1. bare tetragonal SrTiO3(001), TiO2-ended, ordered monolayer of the phosphonic acid C8H19O3P (R-PO(OH)2 → RPO3H* + H*, R = octyl, H* on a surface anion), Γ = 4.95 molecules nm⁻², 3/cell: rev-vdW-DF2 (remark: not checked against measurements; a proton has passed between the heads, so the equation gives their average form) ΔE_rxn per molecule (vs uncoated surface + gas, negative if favourable) -3.04 eV, reaction energy per unit area relative to the uncoated surface and gas-phase molecules (negative = favorable) -15.1 eV/nm²
2. pristine (010) surface of β-Ga2O3, ordered monolayer of the phosphonic acid C6H7O3P (R-PO(OH)2 → RPO3H* + H*, R = phenyl, H* on a surface anion), Γ = 2.91 molecules nm⁻², 2/cell: rev-vdW-DF2 (remark: not checked against measurements; the uncoated surface has a lower, rebuilt form; protons moved, so the layer isn't quite the equation's product; includes a rearrangement of the surface) ΔE_rxn per molecule (vs uncoated surface + gas, negative if favourable) -4.02 eV, reaction energy per unit area relative to the uncoated surface and gas-phase molecules (negative = favorable) -11.7 eV/nm²